Simulation summary

GGA-PBEsol predicts that Ag2PbGeTe4 (space group #40) (remark: doubtful: the gap is so narrow that the bands may be inverted) has a hole mass (harmonic mean over directions) of 0.161 m_e.
GGA-PBE gives NbMoN2 (space group P-6m2) a volume of 10 Å³/atom.